Computed values

monoclinic hafnium oxide, In-Nb pair (In_Hf–Nb_Hf), charge -1, spin 1/2, about C1 symmetry, nucleus: Hf with 7 O at 2.05 to 2.25 Å, 3.4 Å from the atom with the most spin by r²SCAN on HSE06 geometries (remark: hardly checked against measurements for such a metal; the isotropic part lacks core polarization) → ¹⁷⁷Hf isotropic hyperfine parameter a_iso 4.06 MHz, dipolar ¹⁷⁷Hf hyperfine coupling constant T (A∥ = a_iso + 2T) 0.51 MHz
ordered Hf₀.₅Zr₀.₅O₂ (Pc), Ga-vacancy pair (Ga_Hf–V_O), polar orthorhombic phase, Hf and Zr in alternate (001) planes, charge 0, spin 1/2, on the O site with 2 Hf and 1 Zr at a mean 2.11 Å, about C1 symmetry, nucleus: Hf with 6 O at 2.00 to 2.23 Å, 3.97 Å from the atom with the most spin by DD-PBE0 on HSE06 geometries (remark: this charge is never the stable one; the isotropic part lacks core polarization) → ¹⁷⁷Hf isotropic hyperfine parameter a_iso 10.4 MHz, dipolar ¹⁷⁷Hf hyperfine coupling constant T (A∥ = a_iso + 2T) 2.25 MHz